Simulation summary

With DFT-r2SCAN, we obtain for a dilute As solute in HfTa5C5 (C2/m) a heat of solution of As of 2.58 eV, a heat of solution of As at saturation of 3.42 eV and a change of volume by one atom of As of 12.0 Å³.

Calculations on a dilute As solute in MnP-type PdGe (Pnma) with DFT-r2SCAN yield a heat of solution of As of 0.17 eV, a heat of solution of As at saturation of 0.33 eV, a change of volume by one atom of As of 1.5 Å³ and an excess of the heat at saturation over that from the element of 0.15 eV.

With DFT-r2SCAN, we obtain for a dilute As dopant in Fe3 Ir2 (C2/m) a heat of solution of As of 0.58 eV, a heat of solution of As at saturation of 1.28 eV and a change of volume by one atom of As of 3.0 Å³.

With DFT-r2SCAN, we obtain for a dilute As dopant in Co1 Ge4 Mn1 (I4/m) a heat of solution of As of 0.11 eV, a heat of solution of As at saturation of 0.64 eV and a change of volume by one atom of As of 1.3 Å³.

Calculations on a dilute As dopant in ordered Hf0.5Ti0.5C (R-3m) with DFT-r2SCAN yield a heat of solution of As of 0.88 eV, a heat of solution of As at saturation of 2.01 eV and a change of volume by one atom of As of 13.4 Å³.

Calculations on a dilute As dopant in Ga1 Hf2 N1 (P63/mmc) with DFT-r2SCAN yield a heat of solution of As of -0.99 eV, a heat of solution of As at saturation of 0.68 eV and a change of volume by one atom of As of -1.8 Å³.

With DFT-r2SCAN, we obtain for a dilute As dopant in Ag1 C3 Ti4 (P63/mmc) a heat of solution of As of -1.46 eV, a heat of solution of As at saturation of 0.98 eV and a change of volume by one atom of As of -2.1 Å³.

Calculations on a dilute As solute in Y3Ge5 (Fdd2) with DFT-r2SCAN yield a heat of solution of As of -0.55 eV, a heat of solution of As at saturation of 1.02 eV and a change of volume by one atom of As of 1.3 Å³.

Calculations on a dilute As solute in Ti2CN (R-3m) with DFT-r2SCAN yield a heat of solution of As of 2.52 eV, a heat of solution of As at saturation of 3.57 eV and a change of volume by one atom of As of 14.4 Å³.

Calculations on a dilute As dopant in Co1 Ga1 Ge2 (Cmcm) with DFT-r2SCAN yield a heat of solution of As of 0.26 eV, a heat of solution of As at saturation of 0.97 eV and a change of volume by one atom of As of 2.3 Å³.